| formula | case | functional | remark | result |
|---|---|---|---|---|
| a-In–Ga–Zn–O with cation ratio In:Ga:Zn = 1:1:4 | O atom (of a hydroxyl; neighbours Zn at 2.06 Å (which has 5 O), In at 2.12 Å (6 O); H at 0.971 Å; 0.97 Å from the defect) at interstitial H (charge -1; as a hydroxyl; nearest metals In at 2.4 Å, Zn at 2.5 Å, In at 2.6 Å, Zn at 2.6 Å and Ga at 3.5 Å) | DFT-r2SCAN | such values missed their lab check; a learned potential made the glass; it may ionize in a larger cell; metals trap two of the electrons, and in HSE06 such forms are almost never as stable as charge +1 | quadrupole coupling C_Q of ¹⁷O -6.16 MHz; field-gradient asymmetry η 0.60 |
| a-In–Ga–Zn–O with cation ratio In:Ga:Zn = 2:3:1 | O atom (bonded to 1 In and 2 Ga; 2.94 Å from the defect) at an O vacancy (charge 0; the missing O was bonded to 1 In and 2 Ga; nearest metals Ga at 1.5 Å, Ga at 1.5 Å, In at 2.3 Å, Ga at 2.7 Å and Ga at 3.5 Å) | LAK on r2SCAN geometries | such values missed their lab check; a learned potential made the glass | quadrupole coupling C_Q of ¹⁷O 4.07 MHz |
| a-In–Ga–Zn–O with cation ratio In:Ga:Zn = 5:1:3 | O atom (bonded to 2 In, 1 Ga and 1 Zn; 2.54 Å from the defect) at interstitial H (charge -1; as a hydroxyl; nearest metals In at 2.4 Å, In at 2.6 Å, In at 2.6 Å, Ga at 2.7 Å and In at 3.0 Å) | LAK on r2SCAN geometries | such values missed their lab check; a learned potential made the glass; the structure isn't a minimum in HSE06; it may ionize in a larger cell; metals trap two of the electrons, and in HSE06 such forms are almost never as stable as charge +1 | quadrupole coupling C_Q of ¹⁷O -3.02 MHz |
| a-In–Ga–Zn–O with cation ratio In:Ga:Zn = 1:2:1 | O atom (bonded to 1 In, 1 Ga and 1 Zn at 1.86 to 2.15 Å), non-defective cell, melt-quench realization 1 | r2SCAN with semicore states | such values missed their lab check; a learned potential made the glass | quadrupole coupling C_Q of ¹⁷O 5.78 MHz |
| a-InGaZnO4 (cooling rate 270 K/ps) | O atom (bonded to 1 In, 1 Ga and 2 Zn; 3.25 Å from the defect) at an O vacancy (charge 0; the missing O was bonded to 1 In, 1 Ga and 2 Zn; nearest metals Ga at 1.5 Å, Zn at 1.8 Å, In at 2.3 Å, Zn at 2.6 Å and Ga at 3.4 Å) | LAK on r2SCAN geometries | such values missed their lab check; a learned potential made the glass; the structure isn't a minimum in HSE06; includes a lasting rearrangement of the glass | quadrupole coupling C_Q of ¹⁷O 3.07 MHz |
| amorphous In-Ga-Zn oxide (In:Ga:Zn = 2:1:1) | O atom (bonded to 1 In, 1 Ga and 1 Zn; to 1 In, 1 Ga and 2 Zn without the defect; 3.05 Å from the defect) at an O vacancy (charge +2; the missing O was bonded to 1 In, 2 Ga and 1 Zn; nearest metals Ga at 2.1 Å, Ga at 2.2 Å, In at 2.7 Å, Ga at 3.0 Å and Zn at 3.1 Å) | HSE06 on r2SCAN geometries | such values missed their lab check; a learned potential made the glass; includes a lasting rearrangement of the glass | quadrupole coupling C_Q of ¹⁷O 2.28 MHz |
| amorphous In2O3 | O atom (bonded to 3 In at 2.05 to 2.14 Å), non-defective cell, melt-quench realization 3 | LAK on r2SCAN geometries | such values missed their lab check; a learned potential made the glass | quadrupole coupling C_Q of ¹⁷O 3.05 MHz |
| a-In–Ga–Zn–O with cation ratio In:Ga:Zn = 4:1:1 | O atom (neighbours In at 2.11 Å (which has 5 O), In at 2.12 Å (5 O), In at 2.13 Å (6 O), Zn at 2.15 Å (4 O); 2.58 Å from the defect) at an O vacancy holding one H (charge +1; as H on metal; the missing O was bonded to 3 In and 1 Zn; nearest metals Zn at 1.9 Å, In at 2.1 Å, In at 2.2 Å, In at 2.4 Å and In at 3.6 Å) | LAK on r2SCAN geometries | such values missed their lab check; a learned potential made the glass | quadrupole coupling C_Q of ¹⁷O 2.85 MHz; field-gradient asymmetry η 0.59 |
| gallium zinc oxide (amorphous, 5 Ga per 1 Zn) | O atom (bonded to 3 Ga; 3.16 Å from the defect) at an O vacancy (charge 0; the missing O was bonded to 2 Ga and 2 Zn; nearest metals Ga at 1.5 Å, Ga at 1.7 Å, Zn at 2.5 Å, Zn at 2.6 Å and Ga at 3.3 Å) | DFT-r2SCAN | such values missed their lab check; a learned potential made the glass | quadrupole coupling C_Q of ¹⁷O 5.37 MHz; field-gradient asymmetry η 0.40 |
| a-In–Ga–Zn–O with cation ratio In:Ga:Zn = 3:2:1 | O atom (bonded to 3 In and 1 Zn; 2.99 Å from the defect) at interstitial H (charge -1; as a hydroxyl; nearest metals Ga at 2.3 Å, Zn at 2.5 Å, Ga at 2.6 Å, In at 2.8 Å and In at 2.8 Å) | LAK on r2SCAN geometries | such values missed their lab check; a learned potential made the glass; metals trap two of the electrons, and in HSE06 such forms are almost never as stable as charge +1; includes a lasting rearrangement of the glass | quadrupole coupling C_Q of ¹⁷O -2.70 MHz |
| a-In–Ga–Zn–O with cation ratio In:Ga:Zn = 3:1:2 | O atom (bonded to 1 In and 2 Ga; 2.91 Å from the defect) at an O vacancy (charge 0; the missing O was bonded to 2 In and 1 Ga; nearest metals Ga at 1.5 Å, In at 1.8 Å, In at 2.5 Å, Ga at 3.4 Å and Zn at 3.5 Å) | DFT-r2SCAN | such values missed their lab check; a learned potential made the glass | quadrupole coupling C_Q of ¹⁷O 4.89 MHz; field-gradient asymmetry η 0.21 |
| amorphous Ga-Zn oxide (Ga:Zn = 1:1) | O atom (bonded to 3 Ga; 2.50 Å from the defect) at interstitial H (charge -1; as H on metal; nearest metals Zn at 1.6 Å, Zn at 1.9 Å, Ga at 2.2 Å, Ga at 3.0 Å and Ga at 3.1 Å) | HSE06 on r2SCAN geometries | such values missed their lab check; a learned potential made the glass; usually not the lowest form at this charge | quadrupole coupling C_Q of ¹⁷O 6.71 MHz |
| amorphous Ga2O3 | O atom (bonded to 3 Ga; 3.16 Å from the defect) at an O vacancy holding one H (charge +1; as H on metal; the missing O was bonded to 3 Ga; nearest metals Ga at 1.8 Å, Ga at 1.8 Å, Ga at 2.6 Å, Ga at 3.1 Å and Ga at 3.4 Å) | DFT-r2SCAN | such values missed their lab check; a learned potential made the glass | quadrupole coupling C_Q of ¹⁷O 6.77 MHz; field-gradient asymmetry η 0.16 |
| gallium zinc oxide (amorphous, 1 Ga per 2 Zn) | O atom (bonded to 2 Ga and 1 Zn; 2.28 Å from the defect) at an O vacancy (charge +2; the missing O was bonded to 2 Ga and 2 Zn; nearest metals Ga at 2.1 Å, Zn at 2.4 Å, Zn at 2.8 Å, Ga at 3.0 Å and Zn at 3.4 Å) | HSE06 on r2SCAN geometries | such values missed their lab check; a learned potential made the glass; includes a lasting rearrangement of the glass | quadrupole coupling C_Q of ¹⁷O 5.82 MHz |
| a-In–Ga–Zn–O with cation ratio In:Ga:Zn = 4:2:3 | O atom (bonded to 2 In and 2 Zn; 3.95 Å from the defect) at interstitial H (charge -1; as a hydroxyl; nearest metals In at 2.3 Å, Zn at 2.5 Å, In at 2.6 Å, Zn at 2.8 Å and In at 2.9 Å) | LAK on r2SCAN geometries | such values missed their lab check; a learned potential made the glass; metals trap two of the electrons, and in HSE06 such forms are almost never as stable as charge +1; includes a lasting rearrangement of the glass; the sign means little, as η is near 1 | quadrupole coupling C_Q of ¹⁷O -1.62 MHz |
| a-In–Ga–Zn–O with cation ratio In:Ga:Zn = 1:3:2 | O atom (bonded to 1 In and 2 Ga; to 2 In and 2 Ga without the defect; 2.80 Å from the defect) at interstitial H (charge -1; as H on metal; nearest metals In at 1.7 Å, Zn at 1.9 Å, Ga at 2.3 Å, Ga at 2.9 Å and In at 3.3 Å) | HSE06 on r2SCAN geometries | such values missed their lab check; a learned potential made the glass; usually not the lowest form at this charge | quadrupole coupling C_Q of ¹⁷O 5.66 MHz |
| a-In–Ga–Zn–O with cation ratio In:Ga:Zn = 2:2:1 | O atom (bonded to 2 In and 1 Zn; 3.60 Å from the defect) at interstitial H (charge -1; as H on metal; nearest metals In at 1.9 Å, In at 2.0 Å, In at 2.8 Å, In at 3.1 Å and In at 3.4 Å) | DFT-r2SCAN | such values missed their lab check; a learned potential made the glass; usually not the lowest form at this charge | quadrupole coupling C_Q of ¹⁷O 6.50 MHz; field-gradient asymmetry η 0.34 |
| indium gallium oxide (amorphous, 1 In per 1 Ga) | O atom (bonded to 2 In and 1 Ga at 1.95 to 2.14 Å), non-defective cell, melt-quench realization 1 | LAK on r2SCAN geometries | such values missed their lab check; a learned potential made the glass | quadrupole coupling C_Q of ¹⁷O 3.75 MHz |
| a-In–Ga–Zn–O with cation ratio In:Ga:Zn = 1:3:6 | O atom (bonded to 4 Zn; 3.85 Å from the defect) at interstitial H (charge +1; as a hydroxyl; nearest metals Ga at 2.3 Å, Zn at 2.5 Å, In at 2.6 Å, In at 2.9 Å and Ga at 2.9 Å) | HSE06 on r2SCAN geometries | such values missed their lab check; a learned potential made the glass | quadrupole coupling C_Q of ¹⁷O -1.55 MHz |
| a-In–Ga–Zn–O with cation ratio In:Ga:Zn = 3:1:1 | O atom (bonded to 2 In and 2 Zn at 1.88 to 2.26 Å), non-defective cell, melt-quench realization 3 | r2SCAN with semicore states | such values missed their lab check; a learned potential made the glass | quadrupole coupling C_Q of ¹⁷O 2.34 MHz |
| a-In–Ga–Zn–O with cation ratio In:Ga:Zn = 1:4:1 | O atom (bonded to 2 Ga and 2 Zn; 2.40 Å from the defect) at an O vacancy holding one H (charge +1; as H on metal; the missing O was bonded to 3 Ga; nearest metals Ga at 1.8 Å, Ga at 2.0 Å, Ga at 2.2 Å, Ga at 3.1 Å and Zn at 3.1 Å) | DFT-r2SCAN | such values missed their lab check; a learned potential made the glass | quadrupole coupling C_Q of ¹⁷O 3.91 MHz; field-gradient asymmetry η 0.58 |
| a-In–Ga–Zn–O with cation ratio In:Ga:Zn = 2:1:2 | O atom (bonded to 1 Ga and 2 Zn; to 2 Ga and 1 Zn without the defect; 2.90 Å from the defect) at an O vacancy holding one H (charge +1; as H on metal; the missing O was bonded to 1 In and 2 Ga; nearest metals Ga at 2.1 Å, Ga at 2.4 Å, In at 2.7 Å, Zn at 3.2 Å and Zn at 3.2 Å) | DFT-r2SCAN | such values missed their lab check; a learned potential made the glass | quadrupole coupling C_Q of ¹⁷O 4.46 MHz; field-gradient asymmetry η 0.83 |
| indium zinc oxide (amorphous, 1 In per 3 Zn) | O atom (bonded to 1 In and 3 Zn; 3.32 Å from the defect) at an O vacancy (charge 0; the missing O was bonded to 2 In and 2 Zn; nearest metals In at 1.7 Å, Zn at 2.3 Å, In at 2.5 Å, Zn at 2.6 Å and Zn at 3.1 Å) | DFT-r2SCAN | such values missed their lab check; a learned potential made the glass; it may ionize in a larger cell; includes a lasting rearrangement of the glass | quadrupole coupling C_Q of ¹⁷O -1.89 MHz; field-gradient asymmetry η 0.66 |
| indium zinc oxide (amorphous, 1 In per 5 Zn) | O atom (bonded to 4 Zn; 3.32 Å from the defect) at interstitial H (charge +1; as a hydroxyl; nearest metals Zn at 2.4 Å, In at 2.8 Å, Zn at 2.8 Å, Zn at 2.8 Å and In at 2.9 Å) | HSE06 on r2SCAN geometries | such values missed their lab check; a learned potential made the glass; includes a lasting rearrangement of the glass | quadrupole coupling C_Q of ¹⁷O 1.64 MHz |